DFT results

Zr2MoAu (Fm-3m), +1% biaxial strain in the (001) plane
functional: HISS
remark: without LO-TO splitting
highest-frequency Γ mode without LO–TO splitting: 202 1/cm

TiCo$_{2}$Ge (Fm$\bar{3}$m), +2% (110) biaxial strain
functional: PET-OMat-S (machine-learned potential)
volume: 12.7 Å3/atom

MgV$_{2}$Se$_{4}$ (C2/m)
functional: SOGGA
volume: 18.2 Å3/atom

BaZn$_{2}$Al$_{2}$ (P4/mmm)
functional: optPBE-vdW
formation energy: -0.27 eV per atom

In$_{4}$Al$_{2}$AsSb$_{5}$ (P3m1)
functional: PET-OMat-S (machine-learned potential)
volume: 33.2 Å3/atom

Au5Ag (P-62m)
functional: r2SCAN+SOC
theoretical band-gap energy: 0.00 eV

BaSrMgB$_{2}$S$_{6}$ (Cm), -1% (100) biaxial strain
functional: r²SCAN
theoretical minimum direct energy gap: 2.071 eV

In$_{2}$AlP$_{2}$Sb (P3m1)
functional: PBEsol
lowest optical phonon frequency at Γ (imaginary shown as negative): 36.07 1/cm

SrAg$_{6}$F$_{8}$ (R$\bar{3}$), -3% uniaxial deformation along [1$\bar{1}$00]
functional: PBEsol
remark: without LO-TO splitting
highest-frequency Γ mode without LO–TO splitting: 354 1/cm

BeCu$_{2}$SiS$_{4}$ (I$\bar{4}$2m), +1% (100) biaxial strain
functional: r²SCAN
volume: 16.7 Å3/atom

AuIn$_{2}$ (Fm$\bar{3}$m), -0.5% (110) biaxial strain
functional: LDA
lowest optical phonon frequency at Γ (imaginary shown as negative): 124.0 1/cm

NaGaGeSeS$_{3}$ (P1)
functional: PET-OMAD-S (machine-learned potential)
formation energy: -0.67 eV per atom

BaSrSn$_{2}$N$_{4}$ (I$\bar{4}$), -0.5% uniaxial deformation along [110]
functional: r²SCAN
strain energy: 0.058 meV per atom
uniaxial tensile stress (negative in compression): -0.208 GPa

Ca4RuN4 (P-1)
functional: r²SCAN
ρ$_{calc}$: 3.858 g/cm³
⟨d$_{NN}$⟩: 2.132 Å
lattice parameter a: 6.021 Å
b-axis lattice constant: 6.036 Å
unit cell dimension c: 8.573 Å
Ru-site bond length averaged over the 4 nearest neighbours: 1.966 Å

Sc$_{6}$In$_{2}$O (Fm$\bar{3}$m)
functional: vdW-DF2
formation energy: -0.91 eV per atom

Zr$_{2}$ZnGa$_{5}$ (Cmmm)
functional: PBEsol
formation energy: -0.45 eV per atom